First-principles data

Calculations on AlVO4 [P63mc] with r²SCAN shifted to the HSE06 gap yield a refractive index at long wavelengths of 1.62, an electronic permittivity of 2.63, a refractive index at 589 nm of 1.66, a birefringence at long wavelengths of 0.001, a birefringence at 589 nm of 0.002 and a Abbe number of 23.

With r²SCAN shifted to the HSE06 gap, we obtain for Sb2(PO4)3 [R-3] a refractive index at long wavelengths of 1.75, an electronic permittivity of 3.06, a refractive index at 589 nm of 1.80, a birefringence at long wavelengths of 0.001, a birefringence at 589 nm of 0.002 and an onset of direct absorption at 1 per μm of 3.11 eV.

With r²SCAN shifted to the HSE06 gap, we obtain for RbGaH2 [Pnma] a refractive index at long wavelengths of 2.17, an electronic permittivity of 4.73, a refractive index at 589 nm of 2.83, a birefringence at long wavelengths of 0.670, a birefringence at 589 nm of 1.967 and an onset of direct absorption at 1 per μm of 2.20 eV.

Calculations on C12H18CdN10O10P2 [P-1] with r²SCAN+rVV10 shifted to the HSE06 gap yield a refractive index at long wavelengths of 1.73, an electronic permittivity of 2.98, a refractive index at 589 nm of 1.77, a birefringence at long wavelengths of 0.369, a birefringence at 589 nm of 0.423 and a Abbe number of 23.

With r²SCAN shifted to the HSE06 gap, we obtain for Ca2MnWN4 [Pmn21] a refractive index at long wavelengths of 2.41, an electronic permittivity of 5.78, a refractive index at 589 nm of 2.56, a birefringence at long wavelengths of 0.118, a birefringence at 589 nm of 0.167 and a Abbe number of 11.

With r²SCAN shifted to the HSE06 gap+SOC, we obtain for SrUO4 [Pbcm] a refractive index at long wavelengths of 2.00, an electronic permittivity of 4.01, a refractive index at 589 nm of 2.05, a birefringence at long wavelengths of 0.048, a birefringence at 589 nm of 0.036 and a Abbe number of 28.

Calculations on K3Se2S [P-62m] with r²SCAN+rVV10 shifted to the HSE06 gap yield a refractive index at long wavelengths of 1.88, an electronic permittivity of 3.54, a refractive index at 589 nm of 1.96, a birefringence at long wavelengths of 0.370, a birefringence at 589 nm of 0.434 and an onset of direct absorption at 1 per μm of 4.23 eV.

With r²SCAN shifted to the HSE06 gap, we obtain for BaRh(SO4)2 [P-1] a refractive index at long wavelengths of 1.72, an electronic permittivity of 2.95, a refractive index at 589 nm of 1.74, a birefringence at long wavelengths of 0.061, a birefringence at 589 nm of 0.065 and a Abbe number of 43.

Calculations on Mn2Ti2O5Br2 [I4/mmm] with r²SCAN+U+rVV10 shifted to the HSE06 gap yield a refractive index at long wavelengths of 2.14, an electronic permittivity of 4.56, a refractive index at 589 nm of 2.23, a birefringence at long wavelengths of 0.066, a birefringence at 589 nm of 0.079 and a Abbe number of 16.

With r²SCAN+rVV10 shifted to the HSE06 gap, we obtain for CH10AlFN2O6P2 [Cmcm] a refractive index at long wavelengths of 1.54, an electronic permittivity of 2.36, a refractive index at 589 nm of 1.55, a birefringence at long wavelengths of 0.027, a birefringence at 589 nm of 0.029 and a Abbe number of 78.

With r²SCAN+rVV10 shifted to the HSE06 gap, we obtain for Li2CaThCl8 [P-1] a refractive index at long wavelengths of 1.69, an electronic permittivity of 2.87, a refractive index at 589 nm of 1.72, a birefringence at long wavelengths of 0.040, a birefringence at 589 nm of 0.044 and a Abbe number of 42.

With r²SCAN+U shifted to the HSE06 gap, we obtain for Mg(VO)2(PO4)2 [C2/m] a refractive index at long wavelengths of 1.75, an electronic permittivity of 3.05, a refractive index at 589 nm of 1.77, a birefringence at long wavelengths of 0.126, a birefringence at 589 nm of 0.133 and a Abbe number of 42.

With r²SCAN+U shifted to the HSE06 gap, we obtain for Ce3BiO4Cl4 [Pmm2] a refractive index at long wavelengths of 2.00, an electronic permittivity of 3.99, a refractive index at 589 nm of 2.03, a birefringence at long wavelengths of 0.056, a birefringence at 589 nm of 0.059 and a Abbe number of 40.

With r²SCAN+rVV10 shifted to the HSE06 gap, we obtain for HgGe2I4 [R-3m] a refractive index at long wavelengths of 2.80, an electronic permittivity of 7.85, a refractive index at 589 nm of 3.17, a birefringence at long wavelengths of 0.053, a birefringence at 589 nm of 0.102 and an onset of direct absorption at 1 per μm of 2.62 eV.

With r²SCAN+rVV10 shifted to the HSE06 gap, we obtain for C11H15BO3 [P-1] a refractive index at long wavelengths of 1.70, an electronic permittivity of 2.90, a refractive index at 589 nm of 1.75, a birefringence at long wavelengths of 0.358, a birefringence at 589 nm of 0.417 and a Abbe number of 21.

With r²SCAN shifted to the HSE06 gap, we obtain for ScVO2(SeO3)2 [P21/c] a refractive index at long wavelengths of 1.92, an electronic permittivity of 3.71, a refractive index at 589 nm of 1.97, a birefringence at long wavelengths of 0.103, a birefringence at 589 nm of 0.113 and a Abbe number of 26.

With r²SCAN shifted to the HSE06 gap, we obtain for perovskite TbRhO3 a refractive index at long wavelengths of 2.59, an electronic permittivity of 6.69, a refractive index at 589 nm of 2.80, a birefringence at long wavelengths of 0.138, a birefringence at 589 nm of 0.194 and an onset of direct absorption at 1 per μm of 2.81 eV.

Calculations on BaAu2GeS4 [C2221] with r²SCAN shifted to the HSE06 gap yield a refractive index at long wavelengths of 2.54, an electronic permittivity of 6.45, a refractive index at 589 nm of 2.80, a birefringence at long wavelengths of 0.195, a birefringence at 589 nm of 0.280 and an onset of direct absorption at 1 per μm of 2.09 eV.

With r²SCAN shifted to the HSE06 gap, we obtain for ordered MgZr0.5Ti0.5N2 [P2/m] a refractive index at long wavelengths of 2.87, an electronic permittivity of 8.21, a refractive index at 589 nm of 3.21, a birefringence at long wavelengths of 0.318, a birefringence at 589 nm of 0.453 and an onset of direct absorption at 1 per μm of 2.63 eV.

With r²SCAN shifted to the HSE06 gap, we obtain for Na3ScAs2Se6 [C2/m] a refractive index at long wavelengths of 3.22, an electronic permittivity of 10.3, a refractive index at 589 nm of 4.13, a birefringence at long wavelengths of 0.533, a birefringence at 589 nm of 1.302 and an onset of direct absorption at 1 per μm of 2.34 eV.

Calculations on V4O7F5 [P1] with r²SCAN+U shifted to the HSE06 gap yield a refractive index at long wavelengths of 2.14, an electronic permittivity of 4.57, a refractive index at 589 nm of 2.28, a birefringence at long wavelengths of 0.167, a birefringence at 589 nm of 0.262 and an onset of direct absorption at 1 per μm of 2.54 eV.

With r²SCAN+rVV10 shifted to the HSE06 gap, we obtain for SmOI [P4/nmm] a refractive index at long wavelengths of 2.13, an electronic permittivity of 4.54, a refractive index at 589 nm of 2.19, a birefringence at long wavelengths of 0.112, a birefringence at 589 nm of 0.125 and a Abbe number of 26.

When LiF (Fm-3m) is measured, the refractive index is 1.39 (average index) and the electronic permittivity is 1.92 (square of refractive index). Calculations on LiF with r²SCAN shifted to the HSE06 gap yield a refractive index at long wavelengths of 1.39, an electronic permittivity of 1.92, a refractive index at 589 nm of 1.39, a Abbe number of 140, an onset of direct absorption at 1 per μm of 11.67 eV and a theoretical onset above band gap of 0.00 eV.

Calculations on orthorhombic PbHfO3 [Pbam] with r²SCAN shifted to the HSE06 gap yield a refractive index at long wavelengths of 2.31, an electronic permittivity of 5.32, a refractive index at 589 nm of 2.38, a birefringence at long wavelengths of 0.024, a birefringence at 589 nm of 0.028 and a Abbe number of 23.